wurtzite AlN (P63mc), Ca–Ga defect pair (CaAl–GaAl), charge 0, spin 1/2, about C1 symmetry, nucleus: Al with 4 N at 1.86 to 1.90 Å, 1.9 Å from the atom with the most spin | r2SCAN on HSE06 geometries (remark: the isotropic part lacks core polarization) | isotropic ²⁷Al hyperfine coupling a -25.9 MHz | axial ²⁷Al hyperfine coupling b (A∥ = a + 2b) 0.55 MHz